Ni$_2$FeRhO$_6$ (R3, rhombohedral), neutral antisite nickel on the rhodium sublattice, 40-atom supercell
functional: optB86b-vdW+U
remark: doubtful
total spin moment m$_s$ of the cell: 29 μB
largest local spin magnetic moment μ$_{spin}$: 4.111 μB

GaAu (Pnma, orthorhombic)
functional: PET-MAD-S 1.6 (machine-learned potential)
heat of formation: -0.21 eV atom⁻¹

SrSbAsO$_6$(11$\bar{2}$0) (P312, trigonal), thickness t = 5.1 Å
functional: HSE
nearest-neighbor distance averaged over all atoms: 1.850 Å
vertical distance between the film's topmost and bottommost nuclei: 4.457 Å
minimum interatomic distance: 1.646 Å

NbTa$_5$Li$_2$O$_{16}$ (Pc, monoclinic)
functional: GGA-PBEsol
remark: doubtful
directionally averaged hole effective mass (harmonic mean): 2.224 mₑ